| Compound | Space group | Functional | Remark | Formation energy per atom [eV atom⁻¹] | experiment |
|---|---|---|---|---|---|
| Ge3As2Sb | C2/m | rev-vdW-DF2 | - | 0.01 | - |
| CdHg3STe3 | Amm2 | r²SCAN | - | -0.28 | - |
| Ca2PdIn | P4/mmm | OFR2 | doubtful: it includes the strain energy of another functional's geometry | -0.54 | - |
| BaLaTe2 | R-3m | GGA-PBEsol | - | -1.68 | - |
| Si10VW4 | Fmmm | PET-OMat-S (machine-learned potential) | - | -0.35 | - |
| Cu2SiTe3 | Cc | GGA-PBEsol | - | -0.04 | - |
| CoFeMn2 | I-4m2 | GGA-PBEsol | doubtful | -0.04 | - |
| Co2Fe2Mn | P3m1 | GGA-PBEsol | - | 0.01 | - |
| Hf2S8SnZr | C2/m | r2SCAN+D3(BJ)-ATM+SOC | - | -1.53 | - |
| Cu3Pt5 | R-3m | GGA-PBEsol | - | -0.13 | - |
| O4SiZn2 phase II | - | GGA-PBEsol | - | -2.10 | O4SiZn2 (willemite, R-3): formation enthalpy = -1645 kJ/mol (298 K) |
| IrNbSr | P4/nmm | HSE | doubtful: it includes the strain energy of another functional's geometry | -0.37 | - |
| LaAgMoWO8 | I-4 | HSE | - | -2.27 | - |
| SrLuF5 | C2/c | GGA-PBEsol | - | -4.03 | - |
| CsUHfTe5 | Pmma | DFT-LDA | doubtful: it includes the strain energy of another functional's geometry | -0.77 | - |
| Cu2HgO4Si | Pmn2_1 | PBEsol+D3(BJ) | doubtful: it includes the strain energy of another functional's geometry | -1.23 | - |
| BrClCo2Se2 | P-1 | rev-vdW-DF2 | doubtful: it includes the strain energy of another functional's geometry | -0.53 | - |
| Ba3LaO4 | I4/mmm | r2SCAN+D4 | - | -2.87 | - |
| C2Hf3S2Sc | P3m1 | GGA-PBEsol | - | -1.45 | - |
| Sr2La2MgIn3 | R3m | vdW-DF-cx | doubtful: it includes the strain energy of another functional's geometry | -0.39 | - |
| CHf6O2 | P-31m | DFT-LDA | doubtful: it includes the strain energy of another functional's geometry | -1.54 | - |
| AgCuNb2O6 | P2_1 | r²SCAN | - | -2.12 | - |
| Sn2NiF6 | P-3 | GGA-PBEsol | - | -1.98 | - |
| Ba3MnO6Sb2 | P-3m1 | r²SCAN | - | -2.17 | - |